DFT results

At the r²SCAN+SOC level, a (100)-oriented surface of W3GeSi5 (Fmm2, #42) (9.1-Å-thick slab) shows a vacuum work function of 4.3 eV.
According to optB88-vdW, a (110)-oriented surface of NbAs (I41md, #109) (4.9-Å-thick slab) has a vacuum work function of 4.7 eV.